Within PBEsol ΔSCF on r2SCAN+rVV10 geometries, an O atom (bonded to C and Hf, and to Ru of the surface; one of 3 alike) of intact adsorbed Hf(OMe)4 on bare Ru(0001) slab (areal coverage of 0.99 per square nanometer) (remark: not checked against measurements) is found to have a core-level O 1s binding-energy shift (relative to O bonded to C and Hf in gaseous Hf(OMe)4, after adding the adsorbate-free surface's work function) of -0.57 eV. one Ir atom on a perfect hexagonal SiO2 bilayer sheet without a substrate was studied in RPBE on r2SCAN+rVV10 geometries (remark: not checked against measurements; the top is a crossing of two electronic states; a trap on the path costs more to leave; assumes that the spin changes freely), where its out-of-plane migration barrier through the layer from the landing site equals 0.86 eV.